{"compound": "amorphous indium gallium zinc oxide with an atomic ratio of In:Ga:Zn = 1:3:2", "system": "O atom (bonded to 2 Ga and 1 Zn at 1.85 to 1.98 Å), defect-free, melt-quenched sample 3", "method": "DFT (r2SCAN)", "remark": "such values missed their lab check; a learned potential made the glass", "C_Q (e²qQ/h) of ¹⁷O [MHz]": 4.96, "quadrupolar asymmetry parameter ηQ": 0.57}
{"compound": "uncovered (110) face of tungsten", "system": "F atom (in F5W; bonded to W) of the adsorbed product of the step WF6 → WF5* + F*, surface concentration Γ = 0.88 nm⁻²", "method": "RPBE ΔSCF on r2SCAN+rVV10 geometries", "remark": "not checked against measurements; the product may have lower forms", "F 1s core-electron binding energy shift (ΔCEBE) relative to F bound to W in an isolated WF6 molecule once the adsorbate-free substrate's work function is added [eV]": -5.30}